Within DFT (PBEsol), a neutral vacancy on the As sublattice (VAs) (next to 2 Ga and 2 In) in As3Ga5In3P5 (space group Pmm2) (32-atom cell) is found to have a computed energy gap between occupied and unoccupied states of 0.000 eV.
Within DFT (PBEsol), a neutral As antisite on the Hg site (AsHg) in As2HgSn (space group I-42d) (32-atom cell) is found to have a computed energy gap between occupied and unoccupied states of 0.000 eV.
Within HSE06 hybrid DFT, a neutral vacancy on the Te sublattice (VTe) (site 5 of 5) in Ge5Se3Sn3Te5 (space group Pm) (32-atom cell) is found to have a computed energy gap between occupied and unoccupied states of 0.000 eV.
Mo3VSeTe7 (space group P3m1) was studied in rev-vdW-DF2 (remark: doubtful: the moment doesn't fit the electron count, so bands are partly filled on this k-mesh), where its computed energy gap between occupied and unoccupied states equals 0.000 eV.
Within HSE06 hybrid DFT, a neutral vacancy on the Zr sublattice (VZr) in SiSnTe2Zr2 (space group P-4m2) (24-atom cell) is found to have a computed energy gap between occupied and unoccupied states of 0.000 eV.
S-site Cl (ClS) in ordered InSe0.75S0.25 (space group P63mc) (1 in 6) was studied in DFT-LDA, where its computed energy gap between occupied and unoccupied states equals 0.000 eV.
Within vdW-DF2, Cd-site vanadium in CdHg2SeTe2 (space group I-4m2) (1 in 5) (remark: doubtful: the moment doesn't fit the electron count, so bands are partly filled on this k-mesh) is found to have a computed energy gap between occupied and unoccupied states of 0.000 eV.
Within HSE06 hybrid DFT, Sn5Ge3Si4 (space group P3m1) is found to have a computed energy gap between occupied and unoccupied states of 0.000 eV.
Within HSE06 hybrid DFT, P-site Si (SiP) (site 2 of 2) in ordered NbAs0.5P0.5 (space group C2) (1 in 9) is found to have a computed energy gap between occupied and unoccupied states of 0.000 eV.
In4Al2NP5 (space group Pm) was studied in r²SCAN+rVV10, where its computed energy gap between occupied and unoccupied states equals 0.047 eV.
A neutral vacancy on the S sublattice (VS) (site 1 of 3) in ordered ZnS0.75Te0.25 (space group R3m) (32-atom cell) was studied in DFT (PBEsol), where its computed energy gap between occupied and unoccupied states equals 0.000 eV.
Sn substituting for Sb (site 2 of 5) in In4Ga4As3Sb5 (space group Pmm2) (1 in 10) was studied in r2SCAN meta-GGA, where its computed energy gap between occupied and unoccupied states equals 0.000 eV.